With RPBE//r2SCAN+rVV10, we obtain for an inhibitor layer of butylsilane (bound by SiH3(nBu) → SiC4H11* + ½ H2) on bare TiN(100) (1.78 nm² cell) (remark: r2SCAN+rVV10 missed its lab check on layers' densities and losses; its electronic state is in doubt; the full layer is unfavourable at 200 °C and 100 Pa) a saturation coverage (until sites run out or further molecules gain over 0.5 eV less than the first) of 3.9 molecules per nm². With r2SCAN+rVV10, we obtain for an inhibitor layer of chlorotrimethylsilane (bound by SiMe3Cl → SiC3H9* + Cl*) on bare W(110) surface (cell footprint 1.48 nm²) (remark: this method missed its lab check on layers' densities and losses; its electronic state is in doubt) a saturation coverage (until sites run out or further molecules gain over 0.6 eV less than the first) of 2.0 molecules per nm². With rev-vdW-DF2//r2SCAN+rVV10, we obtain for an inhibitor layer of acetylacetone (enol) (bound by Hacac + OH* → C5H7O2* + H2O) on amorphous Al2O3 with 7.2 OH/nm² (cell footprint 1.11 nm²) (remark: r2SCAN+rVV10 missed its lab check on layers' densities and losses; one patch of a glass that a learned potential made; the slab has a lower form) a saturation coverage (until sites run out or further molecules gain over 0.8 eV less than the first) of 3.6 molecules per nm². With optB88-vdW//r2SCAN+rVV10, we obtain for an inhibitor layer of (diethylamino)trimethylsilane (bound by SiMe3(NEt2) + H* → SiC3H9* + C4H11N) on amorphous HfO2 with 6.7 OH per nm² (1.19 nm² cell) (remark: r2SCAN+rVV10 missed its lab check on layers' densities and losses; one patch of a glass that a learned potential made) a saturation coverage (until sites run out or further molecules gain over 0.5 eV less than the first) of 3.3 molecules per nm². Calculations on an inhibitor layer of pyridine (bound by pyridine → pyridine*) on amorphous Ta2O5 with 4.7 OH/nm² (cell footprint 1.27 nm²) with HSE06-D3(BJ)//r2SCAN+rVV10 (remark: r2SCAN+rVV10 missed its lab check on layers' densities and losses; one more molecule would fit; one patch of a glass that a learned potential made; the slab has a lower form) yield a saturation coverage (until sites run out or further molecules gain over 0.5 eV less than the first) of 1.6 molecules per nm². Calculations on an inhibitor layer of (dimethylamino)dimethyl(octyl)silane (bound by SiMe2(nOct)(NMe2) → SiC12H28N* + ½ H2) on bare Cu(111) (1.48 nm² cell) with optB88-vdW//r2SCAN+rVV10 (remark: r2SCAN+rVV10 missed its lab check on layers' densities and losses) yield a saturation coverage (until sites run out or further molecules gain over 0.6 eV less than the first) of 1.3 molecules per nm². With optB88-vdW//r2SCAN+rVV10, we obtain for an inhibitor layer of (dimethylamino)trimethylsilane (bound by SiMe3(NMe2) + H* → SiC3H9* + C2H7N) on a-WO3 with 4.1 OH/nm² (W native oxide model) (cell footprint 1.46 nm²) (remark: r2SCAN+rVV10 missed its lab check on layers' densities and losses; one patch of a glass that a learned potential made; sensitive to the site) a saturation coverage (until sites run out or further molecules gain over 1.0 eV less than the first) of 2.7 molecules per nm². With optB88-vdW//r2SCAN+rVV10, we obtain for an inhibitor layer of butyl(dimethylamino)dimethylsilane (bound by SiMe2(nBu)(NMe2) + H* → SiC6H15* + C2H7N) on amorphous SiO2 with 4.1 OH/nm² (cell footprint 1.45 nm²) (remark: r2SCAN+rVV10 missed its lab check on layers' densities and losses; one patch of a glass that a learned potential made; the slab has a lower form) a saturation coverage (until sites run out or further molecules gain over 0.6 eV less than the first) of 2.1 molecules per nm². Calculations on an inhibitor layer of ethanol (bound by EtOH → C2H5O* + H*, opening a bond of the surface) on amorphous Si3N4 with 4.3×10¹⁴ cm⁻² NH2 and 4.3×10¹⁴ cm⁻² NH (cell footprint 1.16 nm²) with ωB97M-V//r2SCAN+rVV10 (remark: r2SCAN+rVV10 missed its lab check on layers' densities and losses; one more molecule would fit; one patch of a glass that a learned potential made; sensitive to the site; the slab has a lower form; this layer may not form) yield a saturation coverage (until sites run out or further molecules gain over 1.0 eV less than the first) of 1.7 molecules per nm². Calculations on an inhibitor layer of butanethiol (bound by BuSH → C4H9S* + ½ H2) on Mo(110), with half a layer of O in threefold hollows (2×1) (1.82 nm² cell) with RPBE//r2SCAN+rVV10 (remark: r2SCAN+rVV10 missed its lab check on layers' densities and losses) yield a saturation coverage (until sites run out or further molecules gain over 1.3 eV less than the first) of 4.4 molecules per nm². Calculations on an inhibitor layer of bis(dimethylamino)dimethylsilane (bound by SiMe2(NMe2)2 → SiC6H17N2* + ½ H2) on bare Ru(0001) surface (cell footprint 1.57 nm²) with RPBE//r2SCAN+rVV10 (remark: r2SCAN+rVV10 missed its lab check on layers' densities and losses) yield a saturation coverage (until sites run out or further molecules gain over 1.5 eV less than the first) of 1.9 molecules per nm². With ωB97M-V//r2SCAN+rVV10, we obtain for an inhibitor layer of aniline (bound by aniline + OH* → C6H6N* + H2O) on hydroxylated hexagonal La2O3(0001) slab with a surface OH concentration of 10.0 nm⁻² (cell footprint 1.20 nm²) (remark: r2SCAN+rVV10 missed its lab check on layers' densities and losses; sensitive to the site; the full layer is unfavourable at 200 °C and 100 Pa; the slab has a lower form) a saturation coverage (until sites run out or further molecules gain over 0.6 eV less than the first) of 3.3 molecules per nm².